{"formula": "IrF6 + BCl3 → IrClF5 + BCl2F TS (ligand exchange, gas phase)", "case": "quartet path, step 2 of 2", "xc": "ωB97X-D3(BJ)", "absolute value of the imaginary frequency [cm^-1]": 147, "internuclear distance R(F–B) of the additional bond between the two reactant fragments [Å]": 1.55, "F-B MBO (additional reactant–reactant bond)": 0.70, "Hirshfeld charge of the first reactant fragment [e]": 0.02, "fragment spin population of reactant 1": 1.97}